Calculated properties

formula  space group  case  functional  remark  result
monoclinic hafnium oxide  -  Br$_{\mathrm{O}}$ defect, on the O site with 3 Hf neighbours at a mean 2.08 Å, net spin 0 μB at charge +5 and 1 μB at charge +4  HISS  it has rearranged away from the named sites; one charge is never the lowest (negative U); an unsure charge correction  mass-weighted displacement ΔQ between the charge states (+5/+4) 3.45 amu^½ Å; largest displacement of an atom between the charge states (+5/+4) 0.51 Å
Ge (germanium)  -  Ag$_{\mathrm{Ge}}$ defect, net spin 0 μB at charge +1 and 1 μB at charge 0  HSE06  the spin is unsure  mass-weighted displacement ΔQ between the charge states (+1/0) 2.03 amu^½ Å; largest displacement of an atom between the charge states (+1/0) 0.07 Å
beta-Si3N4  P63/m  interstitial Ti, net spin 2 μB at charge +2 and 3 μB at charge +1  r²SCAN  -  mass-weighted displacement ΔQ between the charge states (+2/+1) 0.63 amu^½ Å; largest displacement of an atom between the charge states (+2/+1) 0.04 Å
Si (silicon)  -  Pd$_{\mathrm{Si}}$ defect, net spin 0 μB at charge 0 and 1 μB at charge -1  HSE06  the spin is unsure  mass-weighted displacement ΔQ between the charge states (0/-1) 2.90 amu^½ Å; largest displacement of an atom between the charge states (0/-1) 0.17 Å
interstitial H near the orthorhombic Hf$_{0.5}$Zr$_{0.5}$O$_2$(100)/amorphous SiO$_2$ interface  -  1.4 Å into the amorphous SiO2 from interface 2, bonded to 1 O at charge +1, bonded to 1 Hf + 1 Zr at charge -1  HSE06  one site in one model; its depth differs with its charge; this method missed its lab check; includes rebonding  mass-weighted displacement ΔQ between the charge states (+1/-1) 8.1 amu^½ Å
interstitial hydrogen near the interface between amorphous HfO$_2$ and monolayer WSe$_2$  -  6.7 Å into the amorphous HfO2 from interface 2, bonded to 1 O at charge +1, bonded to 2 Hf at charge -1  HSE06+D3(BJ)  one site in one model; this method missed its lab check; includes rebonding  mass-weighted displacement ΔQ between the charge states (+1/-1) 16.4 amu^½ Å
O vacancy near the interface of HfO$_2$/SiO$_2$ on the Si(001) substrate  -  2.2 Å into the amorphous SiO2 from interface 4, the lower (001) face of Si against SiO2, at a site bonded to 2 Si  HSE06  one site in one model; one charge is only metastable; a nearby site is lower; a lower state of another sort isn't counted; this method missed its lab check; includes rebonding  mass-weighted displacement ΔQ between the charge states (+2/+1) 7.3 amu^½ Å
InGaZnO$_4$ (IGZO)  P2/m, no. 10  Se$_{\mathrm{O}}$ defect, with its cations ordered, on the O site with 2 Ga + 2 Zn neighbours at a mean 2.03 Å, net spin 1 μB at charge +1 and 0 μB at charge 0, in a metastable form at charge 0  DD-r²SCAN  one charge is never the lowest (negative U)  mass-weighted displacement ΔQ between the charge states (+1/0) 2.80 amu^½ Å; largest displacement of an atom between the charge states (+1/0) 0.22 Å
α-Al2O3  R-3c  Os on Al's site, net spin 1 μB at charge -2 and 0 μB at charge -3  HISS  one charge is never the lowest (negative U)  mass-weighted displacement ΔQ between the charge states (-2/-3) 7.03 amu^½ Å; largest displacement of an atom between the charge states (-2/-3) 0.79 Å
4H-silicon carbide  -  V$_{\mathrm{C}}$-Ga$_{\mathrm{Si}}$, on the hexagonal site of Si and the quasi-cubic site of C, net spin 1 μB at charge 0 and 0 μB at charge -1, in a metastable form at charge 0  r²SCAN  -  mass-weighted displacement ΔQ between the charge states (0/-1) 2.08 amu^½ Å; largest displacement of an atom between the charge states (0/-1) 0.17 Å
c-indium oxide  -  Be$_{\mathrm{In}}$ defect, on the In site with 6 O neighbours at a mean 2.19 Å, net spin 2 μB at charge +1 and 1 μB at charge 0  HSE06  the same atoms are lower as another defect  mass-weighted displacement ΔQ between the charge states (+1/0) 2.95 amu^½ Å; largest displacement of an atom between the charge states (+1/0) 0.16 Å
α-quartz silica  -  substitutional vanadium on the Si site, net spin 1 μB at charge 0 and 2 μB at charge -1  DD-r²SCAN  -  mass-weighted displacement ΔQ between the charge states (0/-1) 2.11 amu^½ Å; largest displacement of an atom between the charge states (0/-1) 0.15 Å